Task: estimate the HISS result for S4TiV (space group P2/m, #10).
Answer: magnetic moment 0.2 Bohr magnetons per atom

Q: What does PBEsol give for CNTa2 (space group Cmc2_1, #36)?
A: The bulk resistivity at room temperature is 21 uOhm cm.

Q: What does LDA give for AlMoPtW (space group F-43m, #216) (lattice fixed to that of WMoNiAl)?
A: The mean density of states in a window of roughly ±0.2 eV centred on EF is 0.718 states/eV per atom and the average Fermi velocity is 3.410 10⁵ m/s.

Task: estimate the r2SCAN result for Cu2GeHgS2Se2 (space group Fmm2, #42) (lattice fixed to that of Cu2HgSnS2Se2).
Answer: mean distance to the closest neighbouring atom 2.392 Å and average nearest-neighbor distance at the 4-coordinate Ge site 2.370 Å

Q: What does r²SCAN+rVV10 give for ordered GeS0.8Se0.2 (space group R-3m, #166)?
A: The computed band gap is 0.0 eV.

Task: estimate the AM05 result for Ca3CuAl3Ge2 (space group P-62m).
Answer: mean density of states in a window of roughly ±0.2 eV centred on EF 0.235 states/eV per atom

In the lab, unstrained GaS (P63/mmc) shows a smallest direct gap of 2.83 eV (single crystal, 298 K, E0 reflection peak at zone centre, possibly excitonic, same for both polarizations).
Task: estimate the optB88-vdW result for β-gallium monosulfide (space group P6_3/mmc, #194) (under uniaxial strain of +1% in the [11-20] direction).
Answer: computed smallest valence-to-conduction band gap at the same k-point 1.167 eV

Q: What does PBEsol give for Ga2GeN4Zn (space group I-42m, #121)?
A: The formation energy per atom is -0.4 eV atom⁻¹.

Q: What does CHGNet 0.3.0 (machine-learned potential) give for In3AlP2As2 (space group P3m1)?
A: The mean atomic volume is 26 Å³ per atom.

Q: What does rVV10 give for Ni5SbTe2 (space group I4/mmm, #139) (at 4 GPa)?
A: The mean atomic volume is 17 Å³ per atom.

Q: What does PET-OMat-S (machine-learned potential) give for Ga4NP2Sb (space group Pmm2, #25) (remark: without LO-TO splitting)?
A: The maximum zone-center phonon frequency (no LO-TO splitting) is 419 cm⁻¹.

Task: estimate the LDA result for Mg2NiSc2 (space group I4/mmm, #139) (-2% biaxial strain parallel to (001)).
Answer: mean atomic volume 19 Å³ per atom

Task: estimate the r²SCAN+rVV10 result for CdSb2 (space group Pna21).
Answer: computed band gap 0.9 eV

Task: estimate the r2SCAN result for AlNaS2 (space group P-4m2, #115).
Answer: electron band mass 0.31 m_e

In the lab, CaO2 (I4/mmm) shows a density of 3.23 g/cm³.
Q: What does r2SCAN give for calcium dioxide (space group C2/c, #15)?
A: The lattice constant a is 7.102 Å, the unit-cell edge length b is 3.568 Å, the c-axis length is 6.706 Å, the D_calc is 3.214 g/cc, the mean distance to the closest neighbouring atom is 1.800 Å and the angle β between the conventional lattice vectors a and c is 118.8 °.

Q: What does PET-OMat-S (machine-learned potential) give for Pt7Sb (space group Fm-3m, #225) (remark: without LO-TO splitting)?
A: The maximum zone-center phonon frequency (no LO-TO splitting) is 175 cm⁻¹.

Task: estimate the r2SCAN result for CaCsRbSe4Th (space group P2/m, #10).
Answer: highest Γ-point phonon frequency of the simulation cell 197.3 cm⁻¹ and energy of mixing ΔE_mix (reference states: Rb2CaThSe4 and Cs2CaThSe4, both in space group P2/m) 0.490 meV per atom

Task: estimate the rMS-RPBEl result for Au2IrMg3 (space group P4/mmm, #123).
Answer: formation energy per atom -0.5 eV atom⁻¹

Q: What does SCAN+rVV10 give for MoS4V (space group Pm, #6) (lattice fixed to that of ZrMoS4)?
A: The mean density of states in a window of roughly ±0.2 eV centred on EF is 0.453 states/eV per atom.

Q: What does PBEsol give for scandium dioxide (space group C2/m, #12) (remark: without LO-TO splitting)?
A: The maximum zone-center phonon frequency (no LO-TO splitting) is 943 cm⁻¹.

Task: estimate the r2SCAN result for BeHg4Se2Te3 (space group Imm2, #44).
Answer: D_calc 7.438 g/cc, mean distance to the closest neighbouring atom 2.663 Å, lattice constant a 4.348 Å, unit-cell edge length b 4.381 Å, c-axis length 31.69 Å and average nearest-neighbor distance at the 4-coordinate Be site 2.464 Å

Q: What does PBEsol give for ordered W0.5Mo0.5Pt (space group Pmmm, #47) (lattice fixed to that of WMoRh2)?
A: The bulk resistivity at room temperature is 27 uOhm cm.

Q: What does PBEsol give for AuBa2N (space group R-3m, #166)?
A: The GH is 18.66 GPa, the Hill Young's modulus EH is 48.84 GPa, the elastic stiffness c11 is 61.53 GPa, the elastic stiffness c12 is 30.22 GPa and the elastic stiffness c13 is 30.47 GPa.

Q: What does PET-OMat-S+D3(BJ) (machine-learned potential) give for H2S3SeY2 (space group Pm, #6) (under uniaxial strain of +1.5% in the [010] direction) (remark: without LO-TO splitting)?
A: The maximum zone-center phonon frequency (no LO-TO splitting) is 2582 cm⁻¹.